{"formula": "NH2 adsorbed on Mo(321) precovered with 3.6 N(CH3)2 per nm²", "case": "1.11 nm² cell", "xc": "rev-vdW-DF2", "shortest bond from adsorbate N to surface Mo [Å]": 2.11, "N-H bond length within the adsorbate [Å]": 1.03}